DFT results

Crystal & Space group & Theory & Shear modulus G [GPa] & E-modulus [GPa] & Poisson's ratio & Theoretical density [g/cm^3] & Bulk modulus (K) [GPa] & Ranganathan–Ostoja-Starzewski anisotropy index \\
\hline
tetragonal NiAs$_2$O$_4$ & #135 & r2SCAN+U & 30.7 & 80.6 & 0.31 & 4.70 & 71.7 & 3.5 \\
orthorhombic Y$_4$PSe$_3$ & #65 & DFT-r2SCAN & 48.7 & 122 & 0.25 & 5.45 & 81.8 & 1.1 \\
orthorhombic SrCa$_2$Au$_4$ & #71 & DFT-r2SCAN & 21.0 & 56.0 & 0.33 & 8.88 & 53.2 & 0.62 \\
LaAl8 & I4/mmm & DFT-r2SCAN & 24.6 & 65.6 & 0.33 & 3.47 & 65.4 & 0.67 \\
hexagonal Mg$_2$Sn$_3$O$_8$ & #186 & DFT-r2SCAN & 62.8 & 163 & 0.29 & 5.61 & 121 & 0.88 \\
tetragonal La$_2$NiPdC & #123 & DFT-r2SCAN & 37.1 & 98.8 & 0.33 & 7.36 & 96.4 & 2.2 \\
tetragonal Pd$_5$CuAl$_4$ & #123 & DFT-r2SCAN & 48.9 & 134 & 0.37 & 8.37 & 172 & 4.1 \\
monoclinic Mg$_2$CuAuAs$_2$ & #6 & DFT-r2SCAN & 28.4 & 76.7 & 0.35 & 6.86 & 85.7 & 1.5 \\